Computed values

When the (33-1)/(1 1 13) asymmetric tilt interface between two fcc Rh grains in the Σ3 misorientation about [1-10] is calculated with r2SCAN, the shortest Rh-Rh contact is 2.54 angstrom.